{"formula": "Zn5AuPd4", "sg": "P4/mmm", "xc": "r²SCAN", "bulk elastic modulus [GPa]": 154}